Formula & Theory & Energy from the start [eV] \\
\hline
Si: silicon with 2 Si removed, in charge state +1, structure f8fd73 & PBEsol & -1.19 \\